First-principles data

According to DD-r2SCAN, B on Si's site in 4H-SiC [P63mc] (on the hexagonal site of Si, net spin 1 μB at charge 0 and 0 μB at charge -1) (remark: such barriers missed their lab check, and real ones can be far lower) has a classical capture barrier from the configuration-coordinate curves (electron capture at charge 0) of 1.78 eV.
According to r2SCAN ΔSCF on r2SCAN+rVV10 geometries, a Br atom (bonded to Br; one of 2 alike) of gaseous bromine (Br2) (isolated molecule) has a core-level Br 3d5/2 binding energy (from the vacuum level, calibrated to one measured line) of 77.47 eV, a core-level Br 3d5/2 binding-energy shift (relative to Br bonded to H in gaseous HBr) of 0.11 eV, an initial-state part of the Br 3d5/2 shift (relative to Br bonded to H in gaseous HBr) of 0.83 eV and a final-state (screening) part of the Br 3d5/2 shift (relative to Br bonded to H in gaseous HBr) of -0.72 eV.
At the rev-vdW-DF2 level, Si3H8 adsorbed on Si-terminated CoSi2(111) (remark: this method missed its lab check on binding energies; an adsorbed state has a lower form, perhaps behind a barrier) shows a harmonic free energy of adsorption at 10 Pa (200 °C) of 0.72 eV, a harmonic free energy of adsorption at 10 Pa (300 °C) of 0.96 eV and a harmonic free energy of adsorption at 10 Pa (400 °C) of 1.20 eV.
At the r2SCAN+rVV10 level, a gain peak (mostly the antisymmetric deformation of CH3 bonded to Si) in the infrared difference spectrum (after less before, reacting groups only, field normal to the surface, 20 cm-1 line width) of the step O-H* + SiMe3(OEt) → O-SiMe3* + EtOH on SiO2 (amorphous, surface OH: 4.1 nm⁻²) (1.5 nm² cell) (remark: such values missed their lab check in r2SCAN+rVV10; one small patch, and a learned potential made the glass; the product may have lower forms) shows a harmonic wavenumber of 1450 cm-1.
According to rev-vdW-DF2//r2SCAN+rVV10, the reaction OH(surface) + 1/2 F2(g) → F(surface) + 1/2 O2(g) + 1/2 H2(g) on hydroxylated wurtzite ZnO(0001), with 5.6 bridging OH per nm², after replacing 5.5 OH per nm² by F (1.08 nm² cell) (remark: not checked against measurements; the polar slab has an unscreened field) has a mean reaction energy (from zero up to this coverage) of -0.61 eV.
According to r²SCAN, a native Y interstitial in orthorhombic YSi [Cmcm] (remark: this method missed its lab check on diffusion in compounds) has a migration barrier (along a) of 0.81 eV, an activation energy of diffusion, formation plus migration (along a, stoichiometric crystal at 300 °C) of 7.37 eV, a migration barrier (along b) of 1.45 eV, an activation energy of diffusion, formation plus migration (along b, stoichiometric crystal at 300 °C) of 8.01 eV, a migration barrier (along c) of 1.23 eV and an activation energy of diffusion, formation plus migration (along c, stoichiometric crystal at 300 °C) of 7.79 eV.
According to PBEsol on r2SCAN+rVV10 geometries, the short-circuited Mo(110)/Pca2_1-Hf0.5Zr0.5O2(001)/Mo(110) heterostructure (8 cation planes thick, ordered alloy, bcc Mo strained to fit the film, abrupt single-domain model, polarization counted from cubic fluorite, with La in place of all the outermost cations and 1/2 O removed for each outermost cation at its top interface, polarized toward the top interface) (remark: the same calculation in HSE06 missed its lab check) has an electron barrier (interface that the polarization points away from) of 1.34 eV, an electron barrier (interface that the polarization points toward) of 1.29 eV, a hole barrier (interface that the polarization points away from) of 2.68 eV and a hole barrier (interface that the polarization points toward) of 2.73 eV.
At the ωB97M-V/SMD//B3LYP-D4 level, the second transition state in the aqueous cleavage of the Si-O bond of SiH3-OSiH3 (a cluster model of hydrogen silsesquioxane) by OH⁻ (3 further explicit waters, etchant at 1 mol/L, associative path; at this point: Si-O breaks) shows a Si-O Wiberg bond order (bond to the leaving group) of 0.23, an intrinsic atomic orbital charge on the central Si of 1.03 e and an intrinsic atomic orbital charge on the leaving O of -1.03 e.
At the harmonic transition-state theory on rev-vdW-DF2 level, CH3Br(ads) → CH3(ads) + Br(ads) on Si-terminated tetragonal WSi2(112) (remark: this method missed its lab check on barriers) shows a log10 of the forward rate constant in s⁻¹ (200 °C) of 7.2, a log10 of the forward rate constant in s⁻¹ (300 °C) of 8.0, a log10 of the forward rate constant in s⁻¹ (400 °C) of 8.6, a log10 of the backward rate constant in s⁻¹ (300 °C, per site at unit coverages) of -12.0 and a log10 of the reaction probability per collision from the gas (300 °C) of -3.2.
At the HISS level, N_O in a-InGaZnO4 (cooling rate 270 K/ps) (at an O site originally bonded to Ga at 1.90 Å, Ga at 2.04 Å, In at 2.12 Å, In at 2.30 Å, Fermi level at the conduction band minimum, against ½N2 and ½O2) (remark: a learned potential made the glass; not checked against measurements, and a related check on crystals missed; a single hole may be bound too weakly; one site in one model) shows a formation energy (charge 0) of 4.99 eV.
At the RPBE + Boltzmann transport level, MgCu2 [Fd-3m] (remark: the same calculation in r2SCAN missed its lab check) shows a phonon-limited resistivity at 295 K of 4.56 μΩ cm, a phonon-limited resistivity at 373 K of 5.95 μΩ cm and a phonon-limited resistivity at 673 K of 11.4 μΩ cm.
According to r2SCAN+SOC + Boltzmann transport with a constant mean free path, tetragonal InCuPt2 [P4/mmm] (r2SCAN structure) (remark: the same calculation in r2SCAN missed its lab check) has an ordinary weak-field Hall coefficient at 295 K (negative if electron-like) (field along a) of 1.38 ×10⁻¹⁰ m³/C, an ordinary weak-field Hall coefficient at 295 K (negative if electron-like) (field along c) of 7.91 ×10⁻¹⁰ m³/C and an ordinary weak-field Hall coefficient at 295 K (negative if electron-like) (averaged over directions) of 3.56 ×10⁻¹⁰ m³/C.
According to PBEsol + Kubo-Greenwood, boron atoms inserted at random interstitial positions in cubic W [Im-3m] (6.0 per 100 lattice sites, atoms at rest, averaged over directions) (remark: not checked against measurements; spin-orbit coupling, which is left out, would probably raise it) has a residual resistivity of 37.2 μΩ cm and a residual resistivity per defect concentration of 6.2 μΩ cm per % of sites.
According to LDA, In-doped zinc-blende Al0.83Sc0.17N (12.5% of cations replaced) (stress-free, one quasi-random Al34Sc8In6N48 cell) (remark: not checked against measurements) has an energy relative to the wurtzite phase of 58.5 meV per formula unit.
At the r2SCAN-D4/SMD//B3LYP-D4 level, the aqueous cleavage of the Sn-O bond of Sn(CH3)(OH)2-OSn(OH)2CH3 (a cluster model of a tin-oxo resist) by HF with H3O⁺ (3 further explicit waters, etchant at 1 mol/L, its parts already together, a path on which the metal first binds the new group) (remark: this method missed its lab check; the change with temperature is unreliable; the metal has fewer neighbors than in many solids, so may react far more easily than its film; the metal may hold too few waters; ωB97M-V's barriers on metals are below measured ones; forms with a further bridge, which can be much lower, were left out) shows a log10 of the Eyring rate per bond in s⁻¹ (80 °C, 1 mol/L of preassociated etchant) of 6.3.
According to rev-vdW-DF2, an ordered monolayer of the carboxylic acid C13H23F3O2 (R-COOH → RCOO* + H*, R = 12,12,12-trifluorododecyl, H* on a surface anion) on clean (111) facet of Cu2O (2.15 molecules per nm², 2 per cell) (remark: a non-stoichiometric surface may be more stable; protons moved, so the layer isn't quite the equation's product; includes a rearrangement of the surface) has a number of gauche bonds in the tails of 0 per cell, a mean number of bonds to the surface of 1 per molecule and a mean bond length from the molecule's O to the surface's Cu of 1.87 Å.
According to r2SCAN+rVV10//rev-vdW-DF2, SiH4* → SiH3* + H* on Si-terminated C54-TiSi2(111) with 7.3 Cl/nm² preadsorbed (1.36 nm² cell) (remark: the same calculation in rev-vdW-DF2 missed its lab check on clean surfaces' barriers; the surface itself rearranges; the layer rearranges into a lower form than its reference; the layer has a lower arrangement that the search missed; counts from the reactant's rearranged layer; the top may be too high, as its layer is in a higher form than the reactant's; may include a further rebuilding of the surface) has an activation barrier from the adsorbed reactant of 0.61 eV.
According to PBEsol with a finer k-mesh on r2SCAN+rVV10 geometries, a shorted capacitor of tetragonal (P4mm) BaTiO3 (001) between RuO2-ended SrRuO3(001) electrodes (17 cation planes thick, ending in BaO, cubic perovskite SrRuO3 strained to fit the film, abrupt single-domain model, with La in place of all the outermost cations at its top interface, polarized away from the top interface) (remark: the same calculation in HSE06 missed its lab check; sensitive to spin; a band edge is near the Fermi level in r2SCAN+rVV10, so carriers may spill into the film) has an electron barrier (interface that the polarization points away from) of 0.22 eV, an electron barrier (interface that the polarization points toward) of 0.00 eV, a hole barrier (interface that the polarization points away from) of 1.60 eV and a hole barrier (interface that the polarization points toward) of 1.82 eV.
At the r2SCAN-D4//ωB97X-D3(BJ) level, the gas-phase ion-pair dissociation e⁻ + RuO2I → RuO2⁺ + I⁻ + e⁻ (remark: not checked against measurements) shows a thermochemical threshold energy at 0 K of 9.39 eV.
According to GGA-PBEsol, substitutional Ge on the Si site in hexagonal TaSi2 [P6_222] (remark: not checked against measurements) has a formation energy relative to that of Ge's most stable site (extreme Ta-rich limit, where a native defect costs no energy) of 0.00 eV, a formation energy relative to that of Ge's most stable site (extreme Si-rich limit, where a native defect costs no energy) of 0.00 eV and a formation energy relative to that of Ge's most stable site (chemical potentials midway between their two extremes) of 0.00 eV.
According to r2SCAN+rVV10, the reaction Ru(EtCp)2 → C14H17Ru* + H* (by C-H scission; Ru(EtCp)2 = bis(ethylcyclopentadienyl)ruthenium) at a full inhibitor layer of diethyl sulfide (bound by Et2S → C4H9S* + ½ H2; 2.7 per nm²), less one molecule per cell, on bare Cu(111) (1.48 nm² cell) (remark: the inhibitors move aside, over an unknown barrier) has a reacting C-H distance at the transition state of 1.73 Å, a reacting H-Cu distance at the transition state of 1.61 Å and a reacting C-Cu distance at the transition state of 2.01 Å.
At the r2SCAN+rVV10 level, the band of the C-H stretch of CH3 bonded to N (the 3rd highest in wavenumber of 3 such; 2 modes per cell) at the reacting site after the step SiMe3(NMe2) → SiMe3* + NMe2* on pristine α-Al2O3(0001) (1.4 nm² cell) (remark: the product may have lower forms) shows a mean length of the stretching bonds of 1.109 Å and a Cartesian force constant between the bond's two atoms (along the bond) of 25.1 eV/Å².
According to r²SCAN, the Σ77 (8-23)[11-2] symmetric tilt grain boundary in fcc Ir (remark: this method missed its lab check) has a grain boundary energy of 1.744 J/m² and an excess volume per area of 0.34 Å.
According to r2SCAN+rVV10, zinc blende AlN co-doped with 33.3% Zn and 16.7% Ta on the cation sites (stress-free, one quasi-random Al24Zn16Ta8N48 cell) has a volume per cation site of 22.98 Å³.